{"compound": "2D heterostructure PtTeS/MoSe2", "method": "r2SCAN+rVV10", "interlayer binding energy [meV Å⁻²]": 16.87, "interface spacing [angstrom]": 3.315, "interface dipole (ID) [eV]": 0.273}